First-principles data

Calculations on tetragonal BeAl2SiN4 (I-4) with DFT-HSE06 yield a computed min. direct gap of 4.68 eV.
Calculations on tetragonal Pr2Co3OsGe4 (praseodymium cobalt osmium germanide) (P-4m2) with DFT-r2SCAN (remark: 4f moments left out) yield a total magnetic moment per atom of 0.00 μB/atom.
Calculations on the (01-18) surface plane of rhombohedral Co4Ga3Sn intermetallic (R-3m) with DFT-r2SCAN yield an E_surf of 1.29 J m⁻².
Calculations on tetragonal Rb2AlH5 (rubidium aluminum hydride) (P4/mmm) with DFT-HSE06 yield a computed min. direct gap of 3.70 eV.
With r²SCAN+rVV10, we obtain for the (110) surface plane of tetragonal Ag2InGaTe4 (silver indium gallium telluride) (I-4) an E_surf of 0.39 J m⁻².
Calculations on cubic KMgBO3 (P213) with DFT-r2SCAN yield a formation energy of -2.63 eV/atom.
With DFT-r2SCAN, we obtain for cubic perovskite BaMoO3 (Pm-3m) a total magnetic moment per atom of 0.00 μB/atom.
With an optimally tuned hybrid with spin-orbit coupling, we obtain for trigonal Pb3Zr2TiO9 (lead zirconium titanium oxide) (P3m1) a computed energy gap of 3.91 eV.